Simulation summary

DFT-r2SCAN predicts that CoVWN4 [C2221] has a volume per atom of 10.8 Å³/atom. r2SCAN+rVV10 gives Bi3GaSe6 [Pnma, no. 62] a theoretical density of 6.88 g cm⁻³, a formation energy ΔE_cp relative to the most competing phases of 12 meV per atom and a crystal binding energy relative to isolated atoms of 3.18 eV atom⁻¹. rev-vdW-DF2 predicts that Mg3Sb2S [P-6m2, no. 187] has a theoretical density of 3.34 g cm⁻³, a formation energy ΔE_cp relative to the most competing phases of 231 meV per atom and a DOS at the Fermi level of 0.29 per eV per atom. r2SCAN+rVV10 gives Sc6Zr2S9 [P-31m] a bulk modulus of 102 GPa. DFT-r2SCAN gives Ni3Pd4Zn [P4/mmm, no. 123] a theoretical E_gap of 0.00 eV. DFT-PBEsol gives Fe2Pd3CuAl6 [P-3m1, no. 164] a G-modulus of 73 GPa and an E-modulus of 189 GPa. r2SCAN+U predicts that Na3Cu3O4 [C2/m, no. 12] has an energy gain ΔE of the spin-spiral (SS) state vs. the lowest collinear state of 1.4 meV per magnetic atom, a spin-spiral rotation angle per unit length of 241 ° per nm, a pitch length of the magnetic spiral of 15 Å and a departure from collinearity between the closest mutually rotated neighbouring moments in the spiral of 70 deg. DFT-r2SCAN predicts that ScWCu2C [P-1, no. 2] has a theoretical density of 9.26 g cm⁻³, a formation energy ΔE_cp relative to the most competing phases of 47 meV per atom, a crystal binding energy relative to isolated atoms of 5.74 eV atom⁻¹ and a DOS at the Fermi level of 0.40 per eV per atom. G0W0@r2SCAN (with r2SCAN's spin-orbit coupling added) gives Bi2Se3 (bismuth(III) selenide) [C2/m, no. 12] a theoretical lowest direct energy gap at the G0W0 level including spin–orbit interaction of 0.78 eV and a theoretical E_g,dir − E_g (G0W0+SOC) of 0.04 eV. DFT-r2SCAN gives KBa3Ni2Sb2O12 [R3m, no. 160] a volume per atom of 13.5 Å³/atom. DFT-r2SCAN predicts that D024 ZrPt3 [P63/mmc] has a net magnetic moment μ of 0.00 μ_B/atom. PBEsol+DMFT at 600 K with a fixed double counting, paramagnetic predicts that LuZrMnB6 [P6mm, no. 183] has a gap in the paramagnetic DMFT spectral function of 0.0 eV, a maximum instantaneous local moment along a single axis (DMFT) of 2.68 μ_B and a largest persistent on-site moment along one axis in the paramagnetic DMFT solution of 2.00 μ_B.